DFT results

Task: estimate the r²SCAN result for K₅PuO₆ [C2/m].
Answer: site moments (Pu) 1.20 μB

Q: What does r²SCAN+rVV10 give for La₂InTe [Pmmm]?
A: The absorption of a small sphere in water (400 to 700 nm) is 23 μm²/μm³ and the absorption of a small sphere in water (700 to 1350 nm) is 11 μm²/μm³.

Task: estimate the r²SCAN result for ZrPdAu₄ [C2/m].
Answer: electrons per atom (filled shells, Zr 4d) 3.1, band centre from the Fermi level (filled shells, Zr 4d) -3.13 eV, electrons per atom (filled shells, Pd 4d) 9.4, band centre from the Fermi level (filled shells, Pd 4d) -2.77 eV, electrons per atom (filled shells, Au 5d) 9.6 and band centre from the Fermi level (filled shells, Au 5d) -4.84 eV

Q: What does r²SCAN+U+rVV10 give for KNiRhBr₆ [P312]?
A: The other spins edge below the valence band top is 0.01 eV and the other spins edge above the conduction band bottom is 0.03 eV.